Calculated properties

formula  case  method  remark  result
HCOOH on Si(110) terminated by one H atom per surface Si atom  coverage 0.80 per nm², intact  HSE06-D3//r²SCAN+rVV10  not checked against measurements; at best metastable, as a reacted form is lower in r2SCAN+rVV10  adsorption energy (negative if bound) -0.22 eV
AsH3 adsorbed on fluorinated monoclinic HfO2(-111), with 18.3 F per nm²  coverage 0.76 per nm², intact  r²SCAN+rVV10  not checked against measurements; the surface is metastable, as it has a lower form; a bond of the surface opens  adsorption energy (negative if bound) -0.53 eV
MeCpH adsorbed on Rh(211)  MeCpH: 1-methylcyclopentadiene  RPBE//rev-vdW-DF2  the same calculation in rev-vdW-DF2 missed its lab check  adsorption energy E<sub>ads</sub> (negative = bound) -1.40 eV; formation energy with CH<sub>4</sub>(g) and H<sub>2</sub>(g) as reference states 5.73 eV
CO<sub>2</sub>(ads) on Si-terminated t-MoSi<sub>2</sub>(112) (O precoverage = 7.3 nm⁻²)  1.24 nm² cell  rev-vdW-DF2  this method missed its lab check on clean surfaces; the surface itself rearranges; the layer rearranges into a lower form than its reference; the layer has a lower arrangement that the search missed; may include a further rebuilding of the surface  adsorption energy E<sub>ads</sub> (negative = bound) -1.83 eV; change in E<sub>ads</sub> with respect to the pristine surface (positive = less strongly bound) -0.99 eV
C2H2 adsorbed on Ir(111)  -  RPBE//rev-vdW-DF2  the same calculation in rev-vdW-DF2 missed its lab check  adsorption energy E<sub>ads</sub> (negative = bound) -2.31 eV; formation energy with CH<sub>4</sub>(g) and H<sub>2</sub>(g) as reference states 2.23 eV
BCl<sub>3</sub> on the Ru(0001) surface covered by one monolayer of H occupying fcc threefold hollows  coverage 0.99 per nm², intact  vdW-DF2  not checked against measurements  adsorption energy (negative if bound) -0.35 eV
adsorbed Ti(CH<sub>3</sub>)Cl<sub>3</sub> on the Al-terminated γ-TiAl(110) surface  -  RPBE//rev-vdW-DF2  the same calculation in rev-vdW-DF2 missed its lab check  adsorption energy E<sub>ads</sub> (negative = bound) -1.13 eV; formation energy relative to Ti(s), CH<sub>4</sub>(g), HCl(g) and H<sub>2</sub>(g) -3.95 eV
C<sub>2</sub>H<sub>6</sub>* on Si-terminated IrSi(011) (setting with b < a < c)  -  rev-vdW-DF2  this method missed its lab check  adsorption energy E<sub>ads</sub> (negative = bound) -0.25 eV; formation energy with CH<sub>4</sub>(g) and H<sub>2</sub>(g) as reference states 0.46 eV
SiH2I2 adsorbed on bare anatase TiO2(101)  coverage 0.86 per nm², intact  HSE06-D3//r²SCAN+rVV10  not checked against measurements; at best metastable, as a reacted form is lower in r2SCAN+rVV10  adsorption energy (negative if bound) -1.19 eV
C2H5SH adsorbed on the clean AlN(10-10) surface  coverage 1.08 per nm², intact  HSE06-D3//r²SCAN+rVV10  not checked against measurements; at best metastable, as a reacted form is lower in r2SCAN+rVV10  adsorption energy (negative if bound) -1.55 eV
OCH<sub>3</sub> adsorbed on the α-cristobalite SiO<sub>2</sub> (101) surface (4.9 single silanols nm⁻²)  coverage 0.61 per nm², intact  r²SCAN+rVV10  this method missed its lab check  adsorption energy (negative if bound) -0.54 eV
I2 on Si-terminated NbSi<sub>2</sub>(10-12)  -  r²SCAN+rVV10//rev-vdW-DF2  the same calculation in rev-vdW-DF2 missed its lab check; some starts fell apart, so it may be short-lived  adsorption energy E<sub>ads</sub> (negative = bound) -0.73 eV; formation energy with HI(g) and H<sub>2</sub>(g) as reference states -0.63 eV
adsorbed Cl<sub>2</sub> on clean InP(110)  coverage 0.68 per nm², intact  RPBE-D3//r²SCAN+rVV10  the same calculation in r2SCAN+rVV10 missed its lab check; at best metastable, as a reacted form is lower in r2SCAN+rVV10  adsorption energy (negative if bound) -0.51 eV
atomic I adsorbed on Al/Sc-terminated Al3Sc(111) precovered with 12.1 N per nm²  1.16 nm² cell  optB88-vdW//rev-vdW-DF2  the same calculation in rev-vdW-DF2 missed its lab check on clean surfaces; the surface itself rearranges; the layer has a lower arrangement that the search missed; may include a further rebuilding of the surface  adsorption energy E<sub>ads</sub> (negative = bound) -3.56 eV; change in E<sub>ads</sub> with respect to the pristine surface (positive = less strongly bound) -0.50 eV
HF on Ni/Si-terminated NiSi(111)  -  rev-vdW-DF2  this method missed its lab check  adsorption energy E<sub>ads</sub> (negative = bound) -0.24 eV
C<sub>2</sub>H<sub>6</sub> adsorbed on the fluorinated m-ZrO<sub>2</sub>(-111) surface with a surface F density of 18.0 nm⁻²  coverage 0.75 per nm², intact  rev-vdW-DF2//r²SCAN+rVV10  not checked against measurements; the surface is metastable, as it has a lower form  adsorption energy (negative if bound) -0.20 eV
HF on rutile SnO<sub>2</sub>(110) with a fluorinated surface of 4.7 terminal and 4.7 bridging F per nm²  coverage 0.78 per nm², intact  ωB97M-V//r²SCAN+rVV10  not checked against measurements; depends on the slab's thickness  adsorption energy (negative if bound) -0.43 eV
CoCp(CO)2 adsorbed on amorphous Al2O3 with 7.2 OH per nm²  coverage 0.90 per nm², intact  rev-vdW-DF2//r²SCAN+rVV10  not checked against measurements; one small patch, and a learned potential made the glass; the surface is metastable, as it has a lower form  adsorption energy (negative if bound) -0.79 eV
HMe-amd adsorbed on Al-terminated RuAl(100)  HMe-amd: N,N'-dimethylacetamidine  optB88-vdW//rev-vdW-DF2  the same calculation in rev-vdW-DF2 missed its lab check  adsorption energy E<sub>ads</sub> (negative = bound) -2.10 eV; E<sub>form</sub> (ref. CH<sub>4</sub>(g), NH<sub>3</sub>(g), H<sub>2</sub>(g)) 2.39 eV
H<sub>2</sub> adsorbate on molybdenum (110) with ethylbenzene preadsorbed at an areal density of 1.1 nm⁻²  1.75 nm² cell, PhEt: ethylbenzene  r²SCAN+rVV10//rev-vdW-DF2  the same calculation in rev-vdW-DF2 missed its lab check on clean surfaces; it may split as it lands  adsorption energy E<sub>ads</sub> (negative = bound) -0.47 eV
HfCp2Me2 adsorbed on Si0.5Ge0.5(100)-(2×1), with one H on each dimer atom  coverage 0.82 per nm², intact  RPBE-D3//r²SCAN+rVV10  not checked against measurements; one random arrangement of the alloy  adsorption energy (negative if bound) -0.54 eV
Si(NMe2)4 adsorbed on bare Cu(111)  coverage 1.14 per nm², intact  rev-vdW-DF2  the same calculation in r2SCAN+rVV10 missed its lab check  adsorption energy (negative if bound) -0.82 eV
TaI<sub>4</sub> on Al-terminated Al<sub>3</sub>Ta(110)  -  optB88-vdW//rev-vdW-DF2  the same calculation in rev-vdW-DF2 missed its lab check  adsorption energy E<sub>ads</sub> (negative = bound) -3.50 eV; reaction energy of formation from solid tantalum, gaseous HI and gaseous H<sub>2</sub> -5.85 eV
SiMe3Cl adsorbed on Ge(100)-(2×1), with one OH and one H on each dimer, and every OH on the same side of the row  coverage 0.78 per nm², intact  RPBE-D3//r²SCAN+rVV10  not checked against measurements; at best metastable, as a reacted form is lower in r2SCAN+rVV10  adsorption energy (negative if bound) -0.45 eV